First-principles data

PBE+U predicts that Ag2MnO2F in No. 164 has an average volume per atom of 12.9 Å³ per atom. GFN1-xTB (tight binding) gives Ge9Si in No. 119 an average volume per atom of 24.1 Å³ per atom.